First-principles data

Crystal, Symmetry, Method, Result
rhombohedral Cr4GeSe8, R-3m, r2SCAN + SOC, m_orb(Ge) for M ∥ c 0.000 Bohr magnetons; mL(Ge) with spins along the a direction 0.003 Bohr magnetons
AgCrSe2, R-3m, r2SCAN + SOC, m_orb(Cr) for M ∥ c 0.000 Bohr magnetons; m_orb(Se) for M ∥ c 0.005 Bohr magnetons; mL(Cr) with spins along the a direction -0.006 Bohr magnetons
rhombohedral NiMnTeS, R3m, r2SCAN + SOC, mL(Te) with spins along the a direction 0.014 Bohr magnetons; mL(S) with spins along the a direction -0.006 Bohr magnetons
monoclinic MnTiSe3, C2/m, r2SCAN + SOC, mL(Mn) with the spin axis along [1 0 −0.69] 0.017 Bohr magnetons; Mn orbital magnetic moment (spin quantization axis along b) 0.013 Bohr magnetons
tetragonal ordered Na0.5Li0.5FeP, P4mm, r2SCAN + SOC, m_orb(Fe) for M ∥ c 0.045 Bohr magnetons; m_orb(Fe) for M ∥ [1 −1 0] 0.047 Bohr magnetons
trigonal Ti3Fe8Al, P3m1, r2SCAN + SOC, m_orb(Al) for M ∥ c -0.002 Bohr magnetons; mL(Al) with spins along the a direction -0.002 Bohr magnetons
orthorhombic MnFeGe, Pnma, r2SCAN + SOC, Mn orbital magnetic moment (spin quantization axis along b) 0.025 Bohr magnetons; Fe orbital magnetic moment (spin quantization axis along b) 0.058 Bohr magnetons; m_orb(Mn) for M ∥ c 0.019 Bohr magnetons; m_orb(Fe) for M ∥ c 0.052 Bohr magnetons
tetragonal Mn5Co4Ru, P4/mmm, r2SCAN + SOC, m_orb(Ru) for M ∥ c 0.069 Bohr magnetons; mL(Ru) with spins along the a direction 0.070 Bohr magnetons